Computed values

| crystal | case | theory | remark | result |
|---|---|---|---|---|
| a 5-atom Re cluster on Ti(0001) | lowest flat-lying form | DFT (PBEsol) | the program warned about an electronic state; the slab's magnetism may be an artefact | shortest Re-Re distance within the cluster 2.48 Å; shortest distance to a surface Ti atom 2.38 Å; net Hirshfeld spin moment on the cluster 0.0 μB; adhesion energy against the free cluster frozen in this shape (positive if bound) 23.15 eV |
| cluster of 4 Re atoms on freestanding single-layer MoS2 with one S vacancy per 16 top-layer S sites | most stable three-dimensional or standing geometry | r2SCAN+rVV10 | - | shortest Re-Re distance within the cluster 2.28 Å; shortest distance to a surface S atom 2.35 Å; net Bader charge on the cluster 0.95 e; net Hirshfeld spin moment on the cluster 0.0 μB; adhesion energy against the free cluster frozen in this shape (positive if bound) 9.10 eV |
| TiC(100)-supported Re_5 cluster (bare support) | energetically preferred flat adsorption geometry | r2SCAN+rVV10 | - | shortest Re-Re distance within the cluster 2.37 Å; shortest distance to a surface C atom 1.90 Å; net Bader charge on the cluster 0.41 e; net Hirshfeld spin moment on the cluster 1.5 μB; adhesion energy against the free cluster frozen in this shape (positive if bound) 15.96 eV |
| Re_6 cluster on a 1T-HfS2 monolayer | most stable three-dimensional or standing geometry | r2SCAN+rVV10 | the program warned about an electronic state | shortest Re-Re distance within the cluster 2.43 Å; shortest distance to a surface S atom 2.38 Å; net Bader charge on the cluster 1.58 e; net Hirshfeld spin moment on the cluster 1.5 μB; adhesion energy against the free cluster frozen in this shape (positive if bound) 6.70 eV |